DFT results

hydroxylated (101) surface of α-cristobalite SiO$_{2}$ with 4.9 single silanol groups nm⁻², etch step (*NH)3SiF + CH3F(g) → (*NH)2SiF2 + *NH(CH3) (CH3F breaking the Si-N back bond; NH in place of three of the site's O neighbours), surface unit cell of 1.63 nm²; transition-state theory on ωB97M-V//r2SCAN+rVV10 (remark: r2SCAN+rVV10 missed its lab check on barriers); log10 of the rate of crossing the barrier in s⁻¹ (from the gas at 1 Torr, per free site, 25 °C): -40.6; log10 of the rate of crossing the barrier in s⁻¹ (from the gas at 1 Torr, per free site, 250 °C): -22.5; log10 of the rate of crossing the barrier in s⁻¹ (from the gas at 1 Torr, per free site, 600 °C): -12.7; log10 of the rate constant of crossing the barrier in s⁻¹ (from the adsorbed state, 25 °C): -36.3; log10 of the rate constant of crossing the barrier in s⁻¹ (from the adsorbed state, 250 °C): -16.0; log10 of the rate constant of crossing the barrier in s⁻¹ (from the adsorbed state, 600 °C): -5.2